Calculated properties

Within ωB97M-V/C-PCM//B3LYP-D4, the aqueous cleavage of the Si-O bond of Si(OH)2-O in the ring Si(OH)2O(Si(OH)2O)3 (a cluster model of SiO2) by water (helped by H3PO4) (3 extra explicit H2O, [etchant] = 1 M, associative pathway) (remark: this method missed its lab check) is found to have a G$_{rel}$ of the reactant complex (RC) at 25 °C, with the infinitely separated reactants set to zero of -17.3 kJ mol⁻¹, a ΔG$_{TS1}$ relative to the sum of the isolated reactants (Si–O bond making, T = 25 °C) of 61.4 kJ mol⁻¹, a ΔG(INT) vs. separated reactants (adduct, 25 °C) of 31.4 kJ mol⁻¹, a ΔG(separated reactants → TS2) for Si–O bond cleavage with 3 transfers of H at 25 °C of 63.5 kJ mol⁻¹ and a Gibbs free energy of the product complex relative to the separated reactants at 25 °C of 32.3 kJ mol⁻¹.
An O atom (bonded to 1 In, 1 Ga and 1 Zn; 3.90 Å from the defect) at interstitial H (charge +1; as a hydroxyl; nearest metals Zn at 2.2 Å, Ga at 2.3 Å, In at 2.4 Å, In at 2.6 Å and Zn at 2.7 Å) in amorphous InGaZnO$_{4}$ was studied in LAK on r²SCAN geometries (remark: such values missed their lab check; a learned potential made the glass), where its oxygen-17 quadrupolar coupling C_Q equals 3.26 MHz.
The reaction Ag* + Cl* + HNMe2(g) → Ag(NMe2)* + HCl(g) at a top Ag atom (originally bonded to 4 Cl) on AgCl(100) (1.81 nm² cell) was studied in r²SCAN+rVV10 (remark: not checked against measurements; includes a rearrangement of the surface; the whole slab distorted, so it may not be the real surface), where its energy change on ligand uptake equals 1.51 eV.
the gas-phase dissociative ionization e⁻ + Mo(cod)(CO)2 → Mo(CO)2 + cod⁺ + 2 e⁻ (cod: 1,5-cyclooctadiene) was studied in ωB97M-V//ωB97X-D3(BJ) (remark: not checked against measurements; a ground state's spin is unsure), where its 0 K thermochemical threshold energy equals 11.39 eV.
the gas-phase dissociative electron attachment e⁻ + Ta(NEt2)2 → Ta(NEt2) + NEt2⁻ was studied in B2GP-PLYP-D3(BJ)//ωB97X-D3(BJ) (remark: not checked against measurements; spin-contaminated), where its 0 K thermochemical threshold energy equals 3.49 eV.
HfCl4 adsorbed on a full inhibitor layer of benzotriazole (bound by benzotriazole → C6H5N3*; 2.0 per nm²) on bare (110) face of tungsten (surface cell area 1.48 nm²) was studied in rev-vdW-DF2//r²SCAN+rVV10 (remark: not checked against measurements), where its adsorption energy for molecular (undissociated) adsorption, negative if favorable equals -1.16 eV.
Na on Al's site in MgAl2O4 spinel in Fd-3m was studied in r²SCAN, where its Bader charge of the Na atom in charge state -2 equals 0.84 e.
the transition state of the gas-phase reaction Al(CH3CH(CH3)O)(CH3)2 + SiH(NH2)3 → AlH(CH3)2 + Si(NH2)3(OCH(CH3)2) (singlet path; second reactant: a molecular model of a hydride on nitride; surface modeled: silicon nitride) was studied in ωB97X-D3(BJ), where its r(Si–O) for the bond being formed equals 1.81 Å and its Mayer bond order of the forming Si-O bond equals 0.67.
Within r²SCAN+rVV10, polar orthorhombic (Pca21) HfO2 with Ce on 12.5% of the cation sites, with the dopants clustered on neighbouring sites (stress-free, Hf28Ce4O64 cell, uniform polarization reversal with oxygen crossing the cation planes, through Pbcm) (remark: not checked against measurements) is found to have a switching barrier E$_{b}$ of 162.0 meV per formula unit, an energy of the polarization-reversed state with respect to the starting state, for a fixed dopant arrangement of 0.0 meV per formula unit and a spontaneous polarization P$_{s}$ (half the switched charge along c) of 71.5 μC/cm2.
Within r²SCAN+rVV10, Li-Sc co-doped wurtzite ZnO with 4.17% Li and 4.17% Sc on the cation sites (relaxed lattice parameters and positions (zero stress), one Zn$_{44}$Li$_{2}$Sc$_{2}$O$_{48}$ SQS, no configurational averaging) is found to have a mean Born effective charge of zinc at right angles to the c axis of 2.07 e, a mean transverse (Born) effective charge Z*$_{T}$ of Zn for displacement and polarization along c of 2.12 e, a mean Born effective charge of lithium at right angles to the c axis of 1.04 e, a mean transverse (Born) effective charge Z*$_{T}$ of Li for displacement and polarization along c of 1.08 e, a mean Born effective charge of scandium at right angles to the c axis of 3.16 e and a mean transverse (Born) effective charge Z*$_{T}$ of Sc for displacement and polarization along c of 3.36 e.
Within HSE06//r²SCAN+rVV10, initially bare monoclinic HfO2(-111), after adsorbing 5.3 HF per nm² (1.31 nm² cell) (remark: a rebuilt layer, which a real surface needn't reach) is found to have a shift of the vacuum level from the unmodified surface, relative to the potential deep in the slab of 0.03 eV.
electron-impact cracking of SnCl$_{3}$Br gas to SnCl$_{3}$⁺ + Br + 2e⁻ was studied in CCSD(T)//ωB97X-D3(BJ) (remark: not checked against measurements), where its 0 K thermochemical threshold energy equals 11.70 eV.
Within harmonic transition-state theory on optB88-vdW//rev-vdW-DF2, the elementary step *MoO$_{2}$Br$_{2}$ + *AlH$_{3}$ → *AlH$_{3}$Br + *MoO$_{2}$Br on the Mo(110) surface (remark: the same calculation in rev-vdW-DF2 missed its lab check on barriers; a bond is so stretched that an adsorbate may be little more than its pieces; the path may rise further; only an estimate, as no saddle converged) is found to have a log10 of the site-normalized backward rate constant in s⁻¹ at unit coverages, 300 °C of 5.6.
a shorted capacitor of tetragonal (P4mm) PbTiO3 (001) between Pt(001) electrodes (17 cation planes thick, ending in TiO2, fcc Pt strained to fit the film, abrupt single-domain model) was studied in r²SCAN+rVV10 (remark: the same calculation in HSE06 missed its lab check), where its n-type Schottky barrier with polarisation pointing away from the interface equals 0.82 eV, its conduction-band offset from the electrode Fermi level (P toward the interface) equals 0.33 eV, its p-type Schottky barrier with polarisation pointing away from the interface equals 1.20 eV and its depth of the valence-band maximum below the electrode Fermi level (P toward the interface) equals 1.69 eV.
the intermediate in the aqueous cleavage of the Si-C bond of Si(OH)3-CH2Cl (a cluster model of a low-k film, as made or after a plasma) by water (3 further explicit waters, in pure water, associative path; at this point: adduct) was studied in B3LYP-D4/C-PCM, where its Si(central)–C(leaving) bond length equals 1.900 Å.
Within r²SCAN, the P-H pair (P$_{C}$–H$_{i}$) in 4H-SiC in P6$_{3}$mc, hexagonal (4H polytype, charge 0, Cs symmetry, local vibrational mode: the highest of 3, mainly a stretch of Si-H) is found to have a fraction of the mode's kinetic energy localized on the defect's H atom of 0.98 and an angle between the c axis and the displacement of the defect H atom of 71 degrees.
Mg at the Σ5 (310)[001] symmetric tilt grain boundary in fcc Cu (on Cu sites, solute coverage 4.95 atoms/nm²) was studied in PBEsol + Landauer transport (remark: the same calculation in r2SCAN missed its lab check on pure metals' clean boundaries; may not be converged), where its added area-specific resistance vs. the undoped boundary equals 0 fΩ m², its RA product equals 0.151 fΩ m², its mean electron reflectance equals 14.8 % and its area-normalized Landauer conductance equals 0.9781 ×10¹⁵ S/m².
F_O in amorphous In-Ga-Zn-O (In:Ga:Zn = 3:2:1) (at an O site with original In–O bond lengths of 2.08, 2.13 and 2.27 Å) was studied in HSE06 (relaxed in HSE06) (remark: a learned potential made the glass; not checked against measurements; one site in one model), where its V_O filling energy per ½F$_{2}$ (charge 0 vacant, +1 occupied, ε$_{F}$ at the CBM, negative if energy is released) equals -4.15 eV and its V_O filling energy per ½F$_{2}$ (charge +2 vacant, +1 occupied, ε$_{F}$ at the CBM, negative if energy is released) equals -4.78 eV.
Within HSE, Ti adsorbed on free-standing monolayer 1T-ZrS$_{2}$ (remark: such values missed their lab check) is found to have an E(0/1-) - E$_{VBM}$ of 1.93 eV, an E$_{CBM}$ - E(0/1-) of 0.12 eV, an ε(0/-1) − E$_{vac}$ of -5.17 eV, an E(1-/2-) - E$_{VBM}$ of 2.22 eV, an E$_{CBM}$ - E(1-/2-) of -0.16 eV and an ε(-1/-2) − E$_{vac}$ of -4.89 eV.
the gas-phase dissociative ionization e⁻ + ZrCl2(NEtMe) → ZrCl(NEtMe)⁺ (rearranged) + Cl + 2 e⁻ was studied in PBE0-D3(BJ)//ωB97X-D3(BJ) (remark: not checked against measurements), where its 0 K thermochemical threshold energy equals 11.18 eV.
the gas-phase dissociative electron attachment e⁻ + Al(SiH3)Cl2 → AlCl2⁻ + SiH3 was studied in B2GP-PLYP-D3(BJ)//ωB97X-D3(BJ) (remark: not checked against measurements), where its 0 K thermochemical threshold energy equals 0.73 eV.
Within LC-ωPBE-D3(BJ)/SMD//B3LYP-D4, the HF + Si(OH)$_{4}$ reaction yielding H$_{2}$O + SiF(OH)$_{3}$ in water (1 M undissociated species in pure water, implicit solvent only) (remark: checked against only a few measurements; the continuum hydrates HF too weakly) is found to have a change in Gibbs energy on reaction at 25 °C of -33.0 kJ mol⁻¹.
a single Ir adatom at an A-type step on Ir(111) with Bi in every other edge site was studied in GGA-PBEsol (remark: the same calculation in r2SCAN+rVV10 missed its lab check on metal adatoms; the adatom is metastable, as it's lower once it enters or rearranges the surface; the added element's arrangement is assumed), where its adsorption energy of the adatom attached to the step from the lower terrace, free-atom reference (negative = bound) equals -7.297 eV.
Within harmonic transition-state theory on r²SCAN+rVV10//rev-vdW-DF2, the reaction CHOH* → HCO* + H* on Si-terminated hexagonal MoSi2(10-11) (remark: the same calculation in rev-vdW-DF2 missed its lab check on barriers) is found to have a log10 k$_{fwd}$ (s⁻¹) at 200 °C of 6.4, a log10 k$_{fwd}$ (s⁻¹) at 300 °C of 7.4, a log10 k$_{fwd}$ (s⁻¹) at 400 °C of 8.1 and a log10 of the site-normalized backward rate constant in s⁻¹ at unit coverages, 300 °C of -0.3.